First-principles data

| Crystal | Case | Method | Remark | Result |
|---|---|---|---|---|
| isolated neutral P–Ga diatomic system | state: lowest found, energy reference: free atoms | scalar-relativistic CCSD(T) | not checked against measurements | interaction energy (1.1 Å apart) 43.04 eV; interaction energy (1.2 Å apart) 27.99 eV; interaction energy (1.3 Å apart) 17.83 eV; interaction energy (1.4 Å apart) 10.88 eV; interaction energy (1.5 Å apart) 6.168 eV; interaction energy (1.6 Å apart) 3.052 eV |
| an isolated pair of neutral Si and Mn atoms | lowest electronic state found, relative to the separate atoms | scalar-relativistic CCSD(T) | not checked against measurements; less sure, as one determinant describes the pair poorly | interaction energy (1.1 Å apart) 38.65 eV; interaction energy (1.2 Å apart) 24.71 eV; interaction energy (1.3 Å apart) 16.11 eV |
| isolated neutral Co–Hf diatomic system | state: lowest found, energy reference: free atoms | scalar-relativistic ωB97M-V | not checked against measurements; lacks spin-orbit coupling, which matters here | interaction energy (1.6 Å apart) 2.384 eV; interaction energy (1.8 Å apart) -0.329 eV; interaction energy (2 Å apart) -0.596 eV |
| isolated neutral Zn–Cs diatomic system | state: lowest found, energy reference: free atoms | scalar-relativistic r2SCAN | not checked against measurements | interaction energy (1.3 Å apart) 52.14 eV; interaction energy (1.4 Å apart) 36.10 eV; interaction energy (1.5 Å apart) 25.31 eV; interaction energy (1.6 Å apart) 17.97 eV; interaction energy (1.8 Å apart) 9.433 eV; interaction energy (2 Å apart) 5.230 eV |